* HfC (hafnium carbide) (No. 225), dissolved Ca, chemical potentials bounded by the elemental phases or spontaneous vacancy formation, competing compounds not considered: RPBE on r²SCAN geometries (remark: the same calculation in r2SCAN missed its lab check; this route is in doubt) equilibrium activation energy of diffusion by Hf vacancies, from its most stable site (Hf-rich) 10.78 eV, equilibrium activation energy of diffusion by Hf vacancies, from its most stable site (C-rich) 9.66 eV
* HfB2 (hafnium diboride) (No. 191), dissolved Ti, chemical potentials bounded by the elemental phases or spontaneous vacancy formation, competing compounds not considered: PBEsol on r²SCAN geometries (remark: the same calculation in r2SCAN missed its lab check; may not be converged with the cell's size; this route is in doubt) equilibrium activation energy of diffusion by Hf vacancies, from its most stable site (Hf-rich) 11.51 eV, equilibrium activation energy of diffusion by Hf vacancies, from its most stable site (B-rich) 8.28 eV